| crystal | symmetry | case | functional | surface energy per unit area [J/m2] |
|---|---|---|---|---|
| Ho3ONSe2 | C2/m | (112) surface | r2SCAN | 0.8 |